Within r²SCAN, In₄AlP₄Sb in #44 (under uniaxial strain of +1.5% in the [010] direction) is found to have an E(ε) − E(0) of 1.642 meV atom⁻¹ and a uniaxial stress (tension positive) of 1.330 GPa.
Within r²SCAN, HfRu₂P₂ in #139 is found to have a density of states N(E) averaged over approximately EF ± 0.2 eV of 0.334 states/eV per atom, a direction-averaged ωp of 5.026 eV, a free-carrier plasma energy in the ab plane of 4.476 eV, a Drude plasma frequency for light polarized along c of 5.976 eV, a (ρλ)_avg over directions of 13.08 10⁻¹⁶ Ω m² and a resistivity–mean free path product in the basal plane of 15.49 10⁻¹⁶ Ω m².